crystal & space group & functional & absorption of a small sphere in water (400 to 700 nm) [μm²/μm³] & absorption of a small sphere in water (700 to 1350 nm) [μm²/μm³] \\
\hline
Co$_2$PdTa$_2$ & P4/mbm, #127 & DFT-r2SCAN & 9.4 & 4.3 \\
Sc4InC2As & P-6m2 & DFT-r2SCAN & 22 & 5.8 \\
CPS$_2$Sc$_4$ & P2/m, #10 & DFT-r2SCAN & 12 & 11 \\
AlMn$_3$Ni$_4$ & I4/mmm, #139 & DFT-r2SCAN & 19 & 7.6 \\
In$_3$Zn$_2$ & P6$_3$/mmc, #194 & DFT-r2SCAN & 6.3 & 1.5 \\
B$_4$MgNb & P6/mmm, #191 & DFT-r2SCAN & 15 & 7.1 \\
PdRuW & Cmcm, #63 & DFT-r2SCAN & 8.1 & 2.9 \\
Ag$_2$Y & I4/mmm, #139 & DFT-r2SCAN & 20 & 7.2 \\
VCoRuSi & F-43m & DFT-r2SCAN & 4.6 & 3.2 \\
Ru$_5$ScTa$_4$ & P4/mmm, #123 & DFT-r2SCAN & 8.1 & 6.1 \\
BiIrMg$_2$ & P4/mmm, #123 & DFT-r2SCAN & 20 & 3.8 \\
AlNi$_9$Sb$_2$ & P4/mmm, #123 & DFT-r2SCAN & 20 & 2.9 \\